Simulation summary

hydroxylated m-ZrO₂(1̄11) at a bridging OH coverage of 4.5 nm⁻², O atom (in C11H19O2; bonded to C, and to Zr of the surface; accepting an H bond from O; one of 2 alike) of reacted 2,2,6,6-tetramethyl-3,5-heptanedione (enol) (split into C11H19O2 (on Zr) and H (on O)), adsorbate coverage of 0.56 per nm² / PBEsol ΔSCF on r2SCAN+rVV10 geometries (remark: its lab check passed, but had no case like this; other products may be lower) / BE(O 1s) relative to E_vac of the surface prior to adsorption (single-line experimental calibration) 536.39 eV / EB(O 1s) − EB(substrate O 1s) 1.56 eV
added Co atom in a-AlN, EF halfway between the valence and conduction band edges / DD-PBE0 on r2SCAN geometries (remark: not checked against measurements; a learned potential made the glass) / most stable charge state 1 e
O vacancy in amorphous Sn–Zn–O with a cation ratio Sn:Zn of 1:1, O site with 2 Sn + 2 Zn neighbours, averaged over 3 sites, EF = CBM, ½O₂ reference / HSE06 (remark: a learned potential made the glass; not checked against measurements; some of its traps are shallow in r2SCAN, and may ionise in a larger cell) / E^f (q = 0) 3.60 eV
an O vacancy near the interface of Al2SiO5 on GaN(0001), 1.5 Å into the amorphous Al2SiO5 from interface 2, the N face, (000-1), of GaN against Al2SiO5, at a site bonded to 2 Al + 1 Si / HISS (remark: one site in one model; a metastable level in HSE06; the same calculation in HSE06 missed its lab check) / trap energy ET − EV for the +1/0 transition, with respect to the GaN valence band 2.57 eV